HLE16 run on beta-HgS (F-43m), +3.6% uniaxial strain along [110], other dimensions held finished: median photon energy hν for optical transitions = 3.530 eV